Computed values

compound & system & theory & remark & log10 of the prefactor of the reaction from the adsorbed state in s⁻¹ (250 °C) & log10 of the rate constant of the reaction from the adsorbed state in s⁻¹ (250 °C) \\
\hline
wurtzite CoO(0001) with 5.7 bridging OH per nm² (a model of cobalt's native oxide) & reaction HfCl4 → HfCl3* + Cl* at a full inhibitor layer of butanethiol (bound by BuSH + OH* → C4H9S* + H2O; 5.7 per nm²), 1.40 nm² cell, gas at 10 Pa & transition-state theory on r2SCAN+rVV10 & not checked against measurements; a structure isn't fully relaxed; from a constrained structure, not a true saddle; with estimated vibrations & 11.7 & -18.1 \\
Cu2O(100) with 5.6 bridging OH per nm² (a model of copper's native oxide) & reaction O-H* + Ru(chd)(CO)3 → O-Ru(CO)3(chd·H)* (Ru(chd)(CO)3 = tricarbonyl(1,3-cyclohexadiene)ruthenium), 1.43 nm² cell, gas at 10 Pa & transition-state theory on r2SCAN+rVV10 & this method missed its lab check on sticking probabilities; a lower path may exist; with estimated vibrations & 12.1 & -1.1 \\